Simulation summary

formula, case, functional, remark, "solute segregation energy, referenced to a substitutional site in bulk Mo (negative values favour segregation) [eV]"
Cu at the Σ11 (332)[1-10] symmetric tilt grain boundary in bcc Mo, "substitutional at a Mo site 1.9 Å from the GB plane, one solute per 0.93 nm²", r2SCAN, this method missed its lab check, -0.79